MgZr$_{3}$N$_{4}$ in Pm$\bar{3}$m, No. 221, wavelength: 633, thickness: 10 by r2SCAN meta-GGA → least plasma energy over polarisations 6.32 eV, ratio of the second-greatest to the greatest of the three principal plasma energies 1, width of the clear window above the lowest plasmon 0.82 eV, reflectance at 633 nm 48 %, plasmonic quality −ε1/ε2 at 633 nm 0.68, lightness L* 71